Computed values

| Compound | Space group | System | Functional | Remark | Result |
|---|---|---|---|---|---|
| amorphous HfSiO4 | - | reaction Hf-O + H2O → Hf-OH + H-O of one molecule with one Hf-O bond, at one 2.24 Å bond picked as typical, with the attacked Hf bonded to 6 O, and the leaving O to 1 Si and 2 Hf at angles of 104° and 127° to the bond | PBE0-D3(BJ) on r²SCAN+rVV10 geometries | the same calculation in r2SCAN+rVV10 missed its lab check on reaction energies; a learned potential made the glass; other bonds change too; the search is unsure in glasses with a metal; the attacked bond doesn't fully break | reaction energy ΔE referenced to the isolated molecule and the bare glass, negative if favorable -0.18 eV |
| the reaction CH3OH* → CH3O* + H* on Si-terminated Mo5Si3(110) | - | - | RPBE//rev-vdW-DF2 | - | activation energy (Ea) relative to the adsorbed reactant state 0.52 eV; Ea,app (from the gas-phase reactant) 0.58 eV |
| wet-chemical Si-H bond oxidation by aqueous PAA (peracetic acid) in a Si(SiH₃)F₂-H cluster representing silicon | - | extra explicit H2O: 3, etchant: 1 mol/L, reaction type: multistep oxidation | r²SCAN-D4/SMD//B3LYP-D4 | this method missed its lab check | free energy of the pre-reaction complex with respect to the isolated reactants at 25 °C 22.6 kJ mol⁻¹; ΔG_TS1 referenced to the separate reactants (Si–O bond making and H transfer, T = 25 °C) 20.5 kJ mol⁻¹; ΔG of the adduct intermediate with respect to the separate reactants at 25 °C 19.2 kJ mol⁻¹; Gibbs energy at 25 °C of the second activated complex (formation of H–O, scission of Si–H and O–O, transfer of hydrogen) taking the separated reactants as zero 21.2 kJ mol⁻¹; ΔG(separated reactants → product complex) at 25 °C -439.1 kJ mol⁻¹ |
| gas-phase dissociative ionization e⁻ + GeHEt3 → GeHEt2⁺ + C2H5 + 2 e⁻ | - | - | ωB97M-V//ωB97X-D3(BJ) | not checked against measurements | 0 K thermochemical threshold energy 9.73 eV |
| bare Cu(111) surface | - | ordered monolayer of the carboxylic acid C9H18O2 (R-COOH → RCOO* + ½ H2, R = octyl) | rev-vdW-DF2 | not checked against measurements; a small difference, which magnifies errors | ΔE_rxn per additional molecule for a coverage change from 3.64 to 4.55 nm⁻² (exothermic if negative) -1.3 eV; ΔE_rxn per additional molecule for a coverage change from 4.55 to 5.21 nm⁻² (exothermic if negative) -0.9 eV |
| cubic Sc₂O₃ | Ia3̄ | N_O, global-minimum configuration found for each charge state | DD-r²SCAN | not checked against measurements | (+2/0) defect level above the top of the valence band 2.26 eV; pressure coefficient of the (+2/0) charge transition level with respect to the valence band edge -9 meV/GPa; pressure dependence of the (+2/0) level depth below EC, d(EC − ET)/dP 17 meV/GPa |
| substitutional Ag on one Si site 4.6 Å below the Si-terminated NiSi₂(111) surface | - | - | rev-vdW-DF2 | this method missed its lab check on pure metals | substitution energy E_sub (Ag on the Si site, elemental solid reference states) 0.53 eV |
| InP (space group F-43m) doped with 6.1×10²⁰ cm⁻³ Ge occupying 3.12% of the In sublattice | - | without spin-orbit coupling, r2SCAN+rVV10 cell size and shape kept as before doping, periodically spaced neutral dopants | LAK on r²SCAN geometries | not checked against measurements; its carriers are neither clearly free nor bound | supercell magnetic moment per dopant atom 0.75 μB; local magnetization on Ge 0.15 μB; magnetic moment on the atoms neighboring Ge 0.22 μB |